DFT results

formula, symmetry, system, experiment, theory, remark, result
Nb₃Co, "Fm3̄m, #225", -, -, DFT-r2SCAN, -, density 8.835 g/cm^3; average nearest-neighbor distance ⟨dNN⟩ 2.742 Å; cell length a 6.332 Å; avg. NN distance at the Co site (8 neighbors) 2.742 Å
HfZrSbN, P-6m2, -, -, DFT-HSE06, -, mean density of states in a window of roughly ±0.2 eV centred on EF 0.341 states/eV per atom
Sr₉Te₂Se, "C2/m, #12", on the lattice of Ba9Te2Se, -, r2SCAN+SOC, -, mean density of states in a window of roughly ±0.4 eV centred on EF 0.900 states/eV per atom
ordered YZrZn₁.₅Cd₀.₅, "I4mm, #107", -, -, DFT-PBEsol, -, formation energy from the elements -0.26 eV atom⁻¹
InGa₅AlP₇, "R3m, #160", -, -, DFT-r2SCAN, without LO-TO splitting, top zone-centre optical mode 456 cm^-1
alpha-Ti, "P6₃/mmc, #194", +1.5% biaxial strain in the (10-10) plane, "unstrained Ti (A3, P63/mmc): resistivity = 43.5 μΩ cm (273 K)", DFT-r2SCAN, -, bulk resistivity at room temperature 49.4 μΩ cm
CsTlAg₂Br₃Cl, "P1, #1", -, -, DFT (LDA), -, calculated VBM–CBM gap 1.83 eV
AlVGe, P4/nmm, -, -, DFT-HSE06, -, calculated VBM–CBM gap 0.00 eV
ZrMo₃Se₂Te₆, "P3m1, #156", -, -, rVV10, without LO-TO splitting, top zone-centre optical mode 284 cm^-1
ordered Rb₀.₅K₀.₅ZnAs, "P3̄m1, #164", -, -, PET-OMAD-S (machine-learned potential), without LO-TO splitting, top zone-centre optical mode 240 cm^-1
Gd₃TiO, "P4̄m2, #115", on the lattice of Gd3ZrO, -, DFT-r2SCAN, -, mean density of states in a window of roughly ±0.4 eV centred on EF 0.959 states/eV per atom; spin polarization P close to the Fermi level 2.90 %; highest spin magnetic moment among all atomic sites 7.146 Bohr magnetons
AlSiTe, "R3̄m, #166", -, -, optB88-vdW, -, CBM effective mass 0.39 mₑ